Calculated properties

F12Mn3SrTl4 [Im-3m, No. 229] by r²SCAN+U => minimum manganese–fluorine bond distance d_min 2.04 Å, minimum strontium–fluorine bond distance d_min 2.32 Å, minimum thallium–fluorine bond distance d_min 3.08 Å
Ga2GeTa5 [I4/mcm, No. 140] by r2SCAN => plasma frequency ω_p 2.90 eV, Fermi-surface rms average of v_F 3.05 ×10⁵ m/s, ρ_0λ product 19.5 ×10⁻¹⁶ Ω m², ω_p,min 2.54 eV, ħω_p (max) 3.51 eV, resistivity scaling figure of merit ρλ for the best axis 15.1 ×10⁻¹⁶ Ω m²
BeSeO4·4H2O [Cmce, No. 64] by r²SCAN+rVV10 => calculated band gap E_g 4.93 eV
Ga5Sc4Y [P4/mmm, No. 123] by r2SCAN => imaginary part of the interband dielectric function at 0.5 eV 18, imaginary part of the interband dielectric function at 0.75 eV 19, imaginary part of the interband dielectric function at 1 eV 30, imaginary part of the interband dielectric function at 1.25 eV 41, imaginary part of the interband dielectric function at 1.5 eV 36, imaginary part of the interband dielectric function at 2 eV 26
Rb2Sn2BiAs [P3m1] by r²SCAN+rVV10 shifted to the HSE06 gap => long-wavelength refractive index 3.55, high-frequency relative permittivity 12.6, refractive index at 589 nm 4.11, static electronic birefringence 0.488, birefringence at a wavelength of 589 nm 1.287, direct absorption edge (α = 1 μm⁻¹) 0.44 eV
InPd12Zn3 [P4/mmm, No. 123] by r2SCAN => density of states at the Fermi energy 0.95 per eV per atom
Y2NiGa12 [P4/nbm] by r2SCAN => Y 4d projected DOS at the Fermi level (states/eV per Y atom) 0.35, Ni 3d projected DOS at the Fermi level (states/eV per Ni atom) 0.27, Ga 4s projected DOS at the Fermi level (states/eV per Ga atom) 0.052, Ga 4p projected DOS at the Fermi level (states/eV per Ga atom) 0.15
Br4HgLi2 [I-4, No. 82] by r²SCAN+rVV10 shifted to the HSE06 gap => long-wavelength refractive index 1.88, high-frequency relative permittivity 3.53, refractive index at 589 nm 1.95, static electronic birefringence 0.004, birefringence at a wavelength of 589 nm 0.003, constringence 17
As2Sc6Se3Si [C2/m, No. 12] by r2SCAN => minimum scandium–silicon bond distance d_min 2.65 Å, minimum scandium–arsenic bond distance d_min 2.69 Å, minimum scandium–selenium bond distance d_min 2.78 Å
Ga2In2MgSr [P-3m1, No. 164] by r2SCAN => V_zz at the Sr nucleus -1.01 ×10²¹ V/m², EFG asymmetry (Sr) 0.00, Sr NQCC (absolute value) 7.41 MHz, max. NQR freq. (Sr) 1.24 MHz, V_zz at the Mg nucleus 0.08 ×10²¹ V/m², EFG asymmetry (Mg) 0.00
Li2IBr·2H2O [Pmm2, No. 25] by HSE06 => calculated band gap E_g 5.00 eV
GaNb3Ru4 [R-3m, No. 166] by r2SCAN => imaginary part of the interband dielectric function at 3 eV 31, imaginary part of the interband dielectric function at 5 eV 15
CsSe2Te4 [P1, No. 1] by r²SCAN+rVV10 => minimum tellurium–selenium bond distance d_min 2.51 Å, nearest-neighbour Te–Te distance 2.77 Å, minimum cesium–selenium bond distance d_min 3.44 Å
C15H11NO3S [P-1, No. 2] by r²SCAN+rVV10 shifted to the HSE06 gap => direct absorption edge (α = 1 μm⁻¹) 3.26 eV, calculated absorption onset relative to the band gap 0.21 eV, direct absorption edge (α = 10 μm⁻¹) 4.33 eV, α at 589 nm (direct transitions only) 0.00 per μm, limiting efficiency of a 0.5-micrometre-thick solar cell based on the direct absorption spectrum 1.4 %
MnNa2S3 [C2/m, No. 12] by r2SCAN => electron DOS effective mass 5.8 m_e, effective density of states in the conduction band at 300 K 3.5e+20 cm^-3, energy of the next same-spin conduction band above the lowest conduction band 0.11 eV, effective mass (holes) 1.3 m_e, hole DOS effective mass 2.3 m_e, effective density of states in the valence band at 300 K 8.8e+19 cm^-3
Zr3Mo [Imm2] by r2SCAN => minimum zirconium–molybdenum bond distance d_min 2.75 Å
Ir6NiRu [P4/mmm, No. 123] by r2SCAN => bulk elastic modulus 344 GPa
NiZr2 [Pnma, No. 62] by r2SCAN => wavelength of the reflectance dip 520 nm, reflectance at the dip minimum 48 %
Al3Mn3V2 [Immm, No. 71] by r2SCAN => mean atomic volume 13.8 Å³ per atom
B12SrY [Fm-3m, No. 225] by r2SCAN => plasma frequency ω_p 4.04 eV, Fermi-surface rms average of v_F 9.41 ×10⁵ m/s, ρ_0λ product 28.6 ×10⁻¹⁶ Ω m²
CoRh2Sn [I4/mmm, No. 139] by r2SCAN => average interband dielectric loss factor ε″ over the 800–2500 nm band 20
Li3N4O12Rb [R32, No. 155] by r2SCAN => avg. Bader vol. (Rb) 21.8 Å3, avg. Bader vol. (Li) 3.4 Å3, avg. Bader vol. (N) 5.7 Å3, avg. Bader vol. (O) 14.7 Å3
Cs2NpPd2Te4 [C2/m, No. 12] by r²SCAN+rVV10 => formation energy from the elements -0.95 eV atom⁻¹
Ba3Ge3In2 [Cmcm, No. 63] by r2SCAN => solar absorptance at zero transmittance 52 %, daylight transmittance of a 10 nm film 20 %, width of the hyperbolic frequency range 0.00 eV, average interband dielectric loss factor ε″ over the 800–2500 nm band 15